Computed values

Within r2SCAN on HSE06 geometries, palladium substituting for gallium (Pd_Ga) in wurtzite GaN (charge +1, spin 1, about C3v symmetry, nucleus: Pd with 4 N at 1.97 to 2.06 Å, part of the defect and with the most spin) (remark: transition-metal guests' couplings missed their lab check; the orbital term is left out, and may be large) is found to have a Pd-105 anisotropic hf coupling b (A_parallel = a_iso + 2b) of 18.1 MHz.